Computed values

Within r²SCAN+rVV10, rhombohedral Y3ScS6 (R-3) is found to have a heat of formation of -2.35 eV atom⁻¹.

Within r²SCAN+rVV10, a (001) slab of monoclinic BiScSe3 (P2_1/m) is found to have a specific surface energy of 0.42 J m-2.

Within r²SCAN, with independent particles, Pd4Au3 (Immm) is found to have an imaginary part of the film's refractive index at 365 nm of 2.58 and a thin-film refractive index (n) at λ = 365 nm of 1.78.

A (001) slab of tetragonal ordered Mg0.2Hg0.8Te (I-4m2) was studied in r²SCAN+rVV10 (remark: may be polar), where its specific surface energy equals 1.04 J m-2.

Within r²SCAN+U with independent particles and r²SCAN+U's gap, where absorption reaches 1 per μm, Gd2Mo3O12 (C2/c) is found to have a threshold energy hν for an absorption coefficient of 1 per micron of 3.79 eV.

ZrNb2C3 (Immm) was studied in isotropic Eliashberg theory in r²SCAN, where its r2SCAN superconducting transition temperature from isotropic Eliashberg theory including any spin-orbit correction equals 9.2 K.

monoclinic SrLaMgTaO6 (Pc) was studied in MPB, on r²SCAN with the gap of HSE06, where its shortest anomalous-dispersion wavelength λ_min of a waveguide equals 572 nm.

orthorhombic MgZnSnO4 (Imma) was studied in r²SCANh, where its computed band gap equals 3.78 eV.

Ca2Pd3 (R-3m) (spin-orbit: if heavy) was studied in linear response in r²SCAN, where its EPC constant λ equals 0.28.

ullmannite-type NiSbSe was studied in r²SCAN, where its ρ(300 K) for 8 nm × 8 nm wire from r2SCAN equals 71.5 μΩ·cm.

monoclinic TlTbCl4 (C2/c) was studied in HSE06 with spin-orbit coupling where it matters, at 300 K (remark: without spin-orbit coupling), where its HSE06 electron DOS mass equals 3.62 m_0.

Within G0W0 from r²SCAN, tetragonal ZrGeO4 (I4_1/a) is found to have a computed G0W0 direct quasiparticle gap of 6.48 eV.